Calculated properties

Formula  Symmetry  Case  Functional  Result
Ni3Ga4  C2/m  +4.5% shear strain between [010] and [100]  DFT (PBEsol)  average nearest-neighbor distance ⟨dNN⟩ 2.385 Å; minimum distance from Ga to its nearest neighbors 2.371 Å; longest Ga bond length in the first coordination shell 2.526 Å
GaS  R-3m  +2.4% biaxial strain in the (0001) plane, other dimensions held  PBE+D3(BJ)  average nearest-neighbor distance ⟨dNN⟩ 2.383 Å; minimum distance from Ga to its nearest neighbors 2.383 Å; longest Ga bond length in the first coordination shell 2.455 Å
Ni2CoMn  Pmmm, #47  -3% uniaxial strain along [100], other dimensions held  DFT (PBEsol)  average nearest-neighbor distance ⟨dNN⟩ 2.388 Å; minimum distance from Co to its nearest neighbors 2.388 Å; longest Co bond length in the first coordination shell 2.470 Å
magnesium bismuthide  P-3m1, #164  on the lattice of Mg3Sb2  r2SCAN meta-GGA  average nearest-neighbor distance ⟨dNN⟩ 2.899 Å; average Bi-site bond length (7 nearest neighbors) 2.966 Å
Pd3Pt2Fe3  P-4m2, #115  on the lattice of Fe3Pt2Ni3  DFT (PBE)  average nearest-neighbor distance ⟨dNN⟩ 2.594 Å; average Pd-site bond length (12 nearest neighbors) 2.619 Å
germanium telluride  -  sheet, -1.5% biaxial strain in its plane  DFT (PBEsol)  average nearest-neighbor distance ⟨dNN⟩ 2.702 Å; geometric thickness (center to center of the outermost atoms) 3.084 Å; minimum distance from Ge to its nearest neighbors 2.702 Å; longest Ge bond length in the first coordination shell 3.034 Å
CdSeMoO6  -  sheet, -1.5% biaxial strain in its plane  r2SCAN meta-GGA  average nearest-neighbor distance ⟨dNN⟩ 1.804 Å; geometric thickness (center to center of the outermost atoms) 7.954 Å; minimum distance from Cd to its nearest neighbors 2.203 Å; longest Cd bond length in the first coordination shell 2.203 Å
SnAuMgLi  F-43m, #216  on the lattice of LiMgPdSn  DFT (PBEsol)  average nearest-neighbor distance ⟨dNN⟩ 2.783 Å; average Au-site bond length (8 nearest neighbors) 2.783 Å
Ta5Ge3  I4/mcm  +1% uniaxial strain along [110], other dimensions held  DFT (PBE)  average nearest-neighbor distance ⟨dNN⟩ 2.657 Å; minimum distance from Ge to its nearest neighbors 2.584 Å; longest Ge bond length in the first coordination shell 3.025 Å
Ga4In4SSe7  Pm, #6  +2.4% uniaxial strain along [010], other dimensions held  r²SCAN+D3(BJ)  average nearest-neighbor distance ⟨dNN⟩ 2.538 Å; minimum distance from In to its nearest neighbors 2.611 Å; longest In bond length in the first coordination shell 2.622 Å
alpha-silicon nitride  -  +1% biaxial strain in the (11-20) plane, other dimensions held  DFT (PBEsol)  average nearest-neighbor distance ⟨dNN⟩ 1.742 Å; minimum distance from N to its nearest neighbors 1.737 Å; longest N bond length in the first coordination shell 1.765 Å
B2 CuZr  -  +1.5% biaxial strain in the (001) plane, other dimensions held  r2SCAN meta-GGA  average nearest-neighbor distance ⟨dNN⟩ 2.847 Å; minimum distance from Zr to its nearest neighbors 2.847 Å; longest Zr bond length in the first coordination shell 2.847 Å